Computed values

PET-OMat-S (machine-learned potential) gives Au2SnSb2 in R-3m, rhombohedral a formation energy of -0.1 eV/atom.

hybrid DFT (HSE06) gives the (100) surface of NaCd2InS4 in I-42m (12.1 Å film) a surface energy of 0.6 J/m2.

DFT-PBEsol gives the (001) surface of ZrIr in Cmcm (8.6 Å film) a density of states within about 0.2 eV of the Fermi level of 0.763 states/eV per atom.

r2SCAN+SOC gives the (110) surface of Cs2KRhF6 in Fm-3m (12.7 Å film) (remark: doubtful: it includes the strain energy of another functional's geometry) a surface energy of 0.4 J/m2.

TM predicts that TiAg2Cu3Al4 in Cm, monoclinic has a density of states within about 0.4 eV of the Fermi level of 0.509 states/eV per atom.

DFT (r2SCAN) predicts that a (100)-cut slab of Nb2Au (approximately 8 Å thick, with W on the outermost Nb sites) (remark: doubtful: the average over energy may be far from the value at the Fermi level itself, and can even change the other way) has a density of states within about 0.2 eV of the Fermi level of 0.754 states/eV per atom.

HSE12s+SOC gives a sheet of Y2CI2 in P-3m1 (2 layers) an electron affinity of 4.5 eV.

DFT-PBEsol gives Sn substituting for Si in HfPtSi in Pnma (1 in 8) a substitution energy of 1.8 eV.

r2SCAN+D3(BJ) gives a neutral vacant Se site (VSe) (site 1 of 6) in Ga3AlTeSe3 in P3m1, trigonal (64-atom simulation cell, with respect to the elemental phases) (remark: doubtful: the cell, or its vacuum, may be too small for this result) a formation energy of 2.8 eV.

DFT-PBEsol gives a (10-11)-cut slab of Ir3Sn4 (thickness t ≈ 7 Å) a work function of 4.4 eV.

DFT-PBEsol gives V2MnSn5Si in C2, monoclinic a net magnetic moment of 0.1 μB/atom.

HISS gives a substitutional In impurity at the Sn site (InSn) (site 6 of 6) in Sn6CGe5 in P1, triclinic (1 in every 12 substituted) a density of states within about 0.4 eV of the Fermi level of 0.118 states/eV per atom.

BEEF-vdW gives Fe3Pd4Co in I4/mmm a net magnetic moment of 1.5 μB/atom.

DFT-PBEsol predicts that a (100)-oriented surface of HfTi2Si2 in P4/mbm, tetragonal (film 10.3 angstroms in thickness) has a density of states within about 0.2 eV of the Fermi level of 0.936 states/eV per atom.

PET-OMat-S (machine-learned potential) predicts that a (001)-oriented surface of Pd8AuZn2 in C2/m, monoclinic (film 11.8 angstroms in thickness) has a surface energy of 1.5 J/m2.

DFT (r2SCAN) gives a neutral vacant Zr site (VZr) in LiZrRhPb in F-43m, cubic (32-atom simulation cell, with respect to the elemental phases) a formation energy of 1.9 eV.